DFT results

Au1 Pd1 Pt2 Sc4 in R-3m | r²SCAN | shear modulus G: 42.3 GPa | Young's modulus of elasticity: 115 GPa | ν: 0.36 | D_calc: 9.98 g/cm3 | inverse volume compressibility: 133 GPa | elastic anisotropy (universal index): 0.05
caesium sodium bismuth chloride in R-3 | r²SCAN+rVV10 | effective mass of electrons: 0.68 m0
C17H15NO4S in P-1 | r²SCAN+rVV10 | effective electron mass along a direction 4° from [010]: 4.7 m0 | electron effective mass m* along a direction tilted 4° from the reciprocal axis a*: 13 m0
Ga1 O1 Sc4 Zn1 in Cmcm | r²SCAN | 400–700 nm absorption cross section per volume of a sphere in water in the small-particle limit: 19 μm²/μm³ | 700–1350 nm absorption cross section per volume of a sphere in water in the small-particle limit: 5.2 μm²/μm³
Mo1 Rh1 Si1 in Pnma | r²SCAN | mean atomic volume: 14 Å^3/atom
Ce1 Co2 Ge2 in I4/mmm | r²SCAN | saturation magnetic polarisation Js: 0.14 T | P(EF): -17 %
Ta2Ru6C in Fm-3m | r²SCAN | unscreened intraband plasma energy: 5.21 eV | energy of the lowest-lying plasmon: 11.93 eV | solar absorptance αs (opaque): 42 % | T_vis of a 10 nm film: 12 % | mean interband ε″ (800–2500 nm): 30
Ba4 Cu1 Pt3 in Pmm2 | r²SCAN | real part ε1 of the complex permittivity for 633 nm light: 4.4 | imaginary part of the dielectric function at 633 nm: 11